monoclinic PbSe [Cm, no. 8] by r2SCAN+rVV10 → isochoric specific heat at 298 K 0.171 J/(g K)
orthorhombic Tm(SeO3)Cl [Pnma, no. 62] by r²SCAN → isochoric specific heat at 298 K 0.362 J/(g K)
HT-clinoenstatite MgSiO3 by r²SCAN → isochoric specific heat at 298 K 0.801 J/(g K)
triclinic BaCo(SO4)2 [P-1, no. 2] by r2SCAN+U → isochoric specific heat at 298 K 0.512 J/(g K)
LaCuMnSe3 [P21/m] by r²SCAN → isochoric specific heat at 298 K 0.293 J/(g K)
tetragonal Ca4GeS5 [I4, no. 79] by r²SCAN → isochoric specific heat at 298 K 0.588 J/(g K)
trigonal Gd2O2Se [P-3m1, no. 164] by r²SCAN → isochoric specific heat at 298 K 0.257 J/(g K)
tetragonal BaPd2O3 [I41/amd, no. 141] by r²SCAN → isochoric specific heat at 298 K 0.305 J/(g K)
Fe2BP3O12 [P63/m] by r2SCAN+U → isochoric specific heat at 298 K 0.679 J/(g K)
monoclinic LiOH·H2O [C2/m, no. 12] by r2SCAN+rVV10 → isochoric specific heat at 298 K 1.75 J/(g K)
YAgO3 [Pbcm] by r²SCAN → isochoric specific heat at 298 K 0.405 J/(g K)
monoclinic LaSiF7 [P21/c, no. 14] by r²SCAN → isochoric specific heat at 298 K 0.583 J/(g K)